Simulation summary

Task: estimate the DFT-PBEsol result for CO2 in C2.
Answer: d_min(C–any atom) 1.374 Å